Computed values

Within vdW-DF-C09, MoMn$_{2}$Al(110) surface (P4/mmm) (6.2 Å thin film) (remark: doubtful) is found to have a magnetic moment of 0.63 Bohr magnetons per atom.
CsCuF$_{3}$(101) surface (P4/mbm) (8.4 Å thin film) was studied in r2SCAN+D3(BJ), where its magnetic moment equals 0.20 Bohr magnetons per atom.
Cs$_{2}$CdNiF$_{6}$ (Fm$\bar{3}$m) was studied in mBJ (remark: not the ground state), where its magnetic moment equals 0.20 Bohr magnetons per atom.
Within HSE06, Sc$_{5}$Al$_{3}$Ir$_{4}$Co$_{2}$Ni$_{2}$ (Pm) is found to have a magnetic moment of 0.13 Bohr magnetons per atom.
Sc$_{2}$Zr$_{2}$Ti$_{3}$MnP$_{4}$ (Cmm2) was studied in PBEsol, where its magnetic moment equals 0.06 Bohr magnetons per atom.
Within HSE06, AgCoF$_{4}$(010) surface (Cmmm) (14.5 Å thin film) (remark: not the ground state) is found to have a magnetic moment of 0.67 Bohr magnetons per atom.
Within r²SCAN, Ti2NbPt3 (Imma) is found to have a magnetic moment of 0.17 Bohr magnetons per atom.
Within r²SCAN, the (010) surface of SrCuMnSe3 (P21/m) (3.9 Å film) is found to have a magnetic moment of 0.67 Bohr magnetons per atom.
Within HSE06, Ti$_{2}$FeAl$_{3}$(10$\bar{1}$0) surface (P6$_{3}$/mmc) (4.4 Å thin film) is found to have a magnetic moment of 0.81 Bohr magnetons per atom.
Within LDA, the (110) surface of CrRuIrGa (F-43m) (10.5 Å film) (remark: not the ground state) is found to have a magnetic moment of 0.43 Bohr magnetons per atom.
A (110) film of Co4Cu (about 12 Å thick ({210} on the underlying cubic axes), with Pt for the outermost Co) was studied in HSE06, where its magnetic moment equals 1.36 Bohr magnetons per atom.
V$_{2}$Cr$_{2}$Al$_{5}$ (Immm) was studied in vdW-DF2, where its magnetic moment equals 0.20 Bohr magnetons per atom.
CrAu$_{8}$Ag$_{2}$ (P$\bar{1}$) was studied in r²SCAN (remark: not the ground state), where its magnetic moment equals 0.38 Bohr magnetons per atom.
A (001) film of AgNiO2 (about 7 Å thick (on the ordered crystal's own axes)) was studied in HSEsol, where its magnetic moment equals 0.25 Bohr magnetons per atom.
Within LDA+SOC, Sr2FeRuO6 (Fm-3m) is found to have a magnetic moment of 0.58 Bohr magnetons per atom.
TiMn$_{2}$S$_{6}$ (C2/m) was studied in r2SCAN+rVV10, where its magnetic moment equals 0.67 Bohr magnetons per atom.
A thin (100)-oriented layer of Fe$_{2}$Pd$_{3}$Ni (thickness ≈ 12 Å, indexed as {112} in the underlying tetragonal cell) was studied in r²SCAN, where its magnetic moment equals 1.45 Bohr magnetons per atom.
RuCo$_{3}$Ni$_{2}$Cu$_{2}$ (P$\bar{1}$) was studied in LDA, where its magnetic moment equals 0.71 Bohr magnetons per atom.
Within r²SCAN, Fe$_{5}$Co$_{3}$Pd$_{2}$(110) surface (P4/mmm) (7.7 Å thin film) is found to have a magnetic moment of 2.16 Bohr magnetons per atom.
FrCrSe2 (R3m) was studied in revTPSS, where its magnetic moment equals 0.75 Bohr magnetons per atom.
Nb$_{2}$CrFe$_{3}$(10$\bar{1}$0) surface (P6$_{3}$/mmc) (4.2 Å thin film) was studied in r²SCAN (remark: doubtful), where its magnetic moment equals 1.04 Bohr magnetons per atom.
A thin (001)-oriented layer of RhPtPd$_{4}$ (film thickness ~13 Å, plane indexed on the ordered lattice, Ni replacing the outermost Pd atoms) was studied in PBEsol, where its magnetic moment equals 0.52 Bohr magnetons per atom.
KRbCoF$_{6}$ (F$\bar{4}$3m) was studied in TASK, where its magnetic moment equals 0.56 Bohr magnetons per atom.
Ru$_{4}$Pt$_{2}$CoNiAl$_{8}$ (I4/mmm) was studied in LDA, where its magnetic moment equals 0.02 Bohr magnetons per atom.